Simulation summary

ordered Zr1.5Ti0.5As [Immm, no. 71]
functional: r2SCAN
mean Bader charge on zirconium atoms: 1.06 e
mean Bader charge on titanium atoms: 0.68 e
mean Bader charge on arsenic atoms: -1.93 e

NiLa2O3F2 [Cccm, no. 66]
functional: r²SCAN+U
mean Bader charge on lanthanum atoms: 2.17 e
mean Bader charge on nickel atoms: 1.32 e
mean Bader charge on oxygen atoms: -1.33 e
mean Bader charge on fluorine atoms: -0.83 e

ordered Zr0.5Ti0.5O2 [P21212, no. 18]
functional: r2SCAN
mean Bader charge on zirconium atoms: 2.69 e
mean Bader charge on titanium atoms: 2.38 e
mean Bader charge on oxygen atoms: -1.27 e

TlIBr2 [R-3m, no. 166]
functional: r²SCAN+rVV10
mean Bader charge on thallium atoms: 0.70 e
mean Bader charge on iodine atoms: 0.22 e
mean Bader charge on bromine atoms: -0.46 e

MnV12Ge3 [Pmmm, no. 47]
functional: r2SCAN
mean Bader charge on vanadium atoms: 0.44 e
mean Bader charge on manganese atoms: -1.09 e
mean Bader charge on germanium atoms: -1.41 e

Ir4HfY2Ge3 [P-4m2, no. 115]
functional: r2SCAN
mean Bader charge on yttrium atoms: 1.82 e
mean Bader charge on hafnium atoms: 1.62 e
mean Bader charge on iridium atoms: -1.37 e
mean Bader charge on germanium atoms: 0.07 e

Hg2BiK3O6 [C2/m, no. 12]
functional: r2SCAN
mean Bader charge on potassium atoms: 0.84 e
mean Bader charge on bismuth atoms: 2.48 e
mean Bader charge on mercury atoms: 0.92 e
mean Bader charge on oxygen atoms: -1.14 e

C16H24N2NiO10S2 [P-1, no. 2]
functional: r²SCAN+rVV10
mean Bader charge on nitrogen atoms: -0.70 e
mean Bader charge on hydrogen atoms: 0.27 e
mean Bader charge on nickel atoms: 1.36 e
mean Bader charge on carbon atoms: 0.29 e
mean Bader charge on oxygen atoms: -1.14 e
mean Bader charge on sulfur atoms: 0.22 e

La3Pd2Cu9 [Immm]
functional: r2SCAN
mean Bader charge on lanthanum atoms: 1.47 e
mean Bader charge on palladium atoms: -0.69 e
mean Bader charge on copper atoms: -0.34 e

BaPdZn [P63/mmc]
functional: r2SCAN
mean Bader charge on barium atoms: 1.23 e
mean Bader charge on palladium atoms: -1.09 e
mean Bader charge on zinc atoms: -0.14 e

GaIrHf [Pnma, no. 62]
functional: r2SCAN
mean Bader charge on hafnium atoms: 1.76 e
mean Bader charge on iridium atoms: -1.99 e
mean Bader charge on gallium atoms: 0.23 e

VLiRb2F6 [Fm-3m, no. 225]
functional: r²SCAN+U
mean Bader charge on rubidium atoms: 0.90 e
mean Bader charge on lithium atoms: 0.93 e
mean Bader charge on vanadium atoms: 2.10 e
mean Bader charge on fluorine atoms: -0.81 e

In2ZnTe2S2 [P1, no. 1]
functional: r²SCAN+rVV10
mean Bader charge on zinc atoms: 0.77 e
mean Bader charge on indium atoms: 1.07 e
mean Bader charge on tellurium atoms: -0.53 e
mean Bader charge on sulfur atoms: -0.92 e

Ba5As2OSe [Cmc21, no. 36]
functional: r²SCAN+rVV10
mean Bader charge on barium atoms: 1.33 e
mean Bader charge on arsenic atoms: -1.89 e
mean Bader charge on oxygen atoms: -1.44 e
mean Bader charge on selenium atoms: -1.44 e

Mn5Hf2B4 [Fmmm, no. 69]
functional: r2SCAN
mean Bader charge on hafnium atoms: 1.68 e
mean Bader charge on manganese atoms: 0.16 e
mean Bader charge on boron atoms: -1.04 e

ScAcRb2S4 [P2/m, no. 10]
functional: r²SCAN+rVV10
mean Bader charge on rubidium atoms: 0.80 e
mean Bader charge on scandium atoms: 1.91 e
mean Bader charge on actinium atoms: 2.04 e
mean Bader charge on sulfur atoms: -1.38 e

CoCuS4 [P2/m, no. 10]
functional: r2SCAN
mean Bader charge on copper atoms: 0.67 e
mean Bader charge on cobalt atoms: 0.77 e
mean Bader charge on sulfur atoms: -0.36 e

PdNiLa [P-6m2, no. 187]
functional: r2SCAN
mean Bader charge on lanthanum atoms: 1.55 e
mean Bader charge on nickel atoms: -0.52 e
mean Bader charge on palladium atoms: -1.03 e

InZnF4 [P1, no. 1]
functional: r2SCAN
mean Bader charge on zinc atoms: 1.52 e
mean Bader charge on indium atoms: 1.57 e
mean Bader charge on fluorine atoms: -0.77 e

IrErGe [Pnma, no. 62]
functional: r2SCAN
mean Bader charge on erbium atoms: 1.64 e
mean Bader charge on iridium atoms: -1.43 e
mean Bader charge on germanium atoms: -0.21 e

La6AsP4 [Cmcm, no. 63]
functional: r²SCAN+rVV10
mean Bader charge on lanthanum atoms: 1.51 e
mean Bader charge on arsenic atoms: -1.81 e
mean Bader charge on phosphorus atoms: -1.81 e

RbCeScCl6 [C2/c]
functional: r²SCAN+U
mean Bader charge on rubidium atoms: 0.90 e
mean Bader charge on cerium atoms: 1.96 e
mean Bader charge on scandium atoms: 1.77 e
mean Bader charge on chlorine atoms: -0.77 e

Cu4PdHf [F-43m, no. 216]
functional: r2SCAN
mean Bader charge on hafnium atoms: 1.74 e
mean Bader charge on palladium atoms: -0.70 e
mean Bader charge on copper atoms: -0.26 e

SnCoBi2O6 [P21/c, no. 14]
functional: r²SCAN+U
mean Bader charge on bismuth atoms: 1.95 e
mean Bader charge on cobalt atoms: 1.42 e
mean Bader charge on tin atoms: 2.52 e
mean Bader charge on oxygen atoms: -1.30 e

Cr5NiS8 [P-1, no. 2]
functional: r2SCAN
mean Bader charge on nickel atoms: 0.79 e
mean Bader charge on chromium atoms: 1.37 e
mean Bader charge on sulfur atoms: -0.96 e

ZnAu4La5 [P4/mmm, no. 123]
functional: r2SCAN
mean Bader charge on lanthanum atoms: 1.42 e
mean Bader charge on gold atoms: -1.50 e
mean Bader charge on zinc atoms: -1.11 e

ordered SrAg2In0.5Ga1.5 [P-4m2, no. 115]
functional: r2SCAN
mean Bader charge on strontium atoms: 1.42 e
mean Bader charge on silver atoms: -0.65 e
mean Bader charge on indium atoms: 0.06 e
mean Bader charge on gallium atoms: -0.10 e

CaRu2C2 [Fddd]
functional: r2SCAN
mean Bader charge on calcium atoms: 1.41 e
mean Bader charge on ruthenium atoms: 0.29 e
mean Bader charge on carbon atoms: -0.99 e

Tl2F5 [C2/c, no. 15]
functional: r2SCAN
mean Bader charge on thallium atoms: 1.73 e
mean Bader charge on fluorine atoms: -0.69 e

AlInAu [P4/nmm, no. 129]
functional: r2SCAN
mean Bader charge on gold atoms: -2.34 e
mean Bader charge on indium atoms: 0.47 e
mean Bader charge on aluminum atoms: 1.87 e

Sn4Zr6Y [R-3m, no. 166]
functional: r2SCAN
mean Bader charge on yttrium atoms: 1.61 e
mean Bader charge on zirconium atoms: 0.79 e
mean Bader charge on tin atoms: -1.58 e

MnAmO3 [Pnma]
functional: r²SCAN+U
mean Bader charge on manganese atoms: 1.79 e
mean Bader charge on americium atoms: 2.10 e
mean Bader charge on oxygen atoms: -1.30 e